First-principles data

Within DFT-HSE06, ordered GeSe₀.₂₅S₀.₇₅ in Pm (remark: doubtful: it includes the strain energy of another functional's geometry) is found to have an alloy formation enthalpy from the Pnma parent compounds GeSe and GeS of 4.416 meV per atom.